Q: What does DFT (PBEsol) give for tetragonal In3O4I [No. 123] (remark: without LO-TO splitting)?
A: The highest Γ-point phonon frequency is 603 cm⁻¹.

Q: What does r2SCAN meta-GGA give for CrMo3Ru2 [R-3m] (+2.4% biaxial strain in the (11-20) plane)?
A: The min. optical phonon freq. at Γ (imag. as negative) is 74.84 cm⁻¹.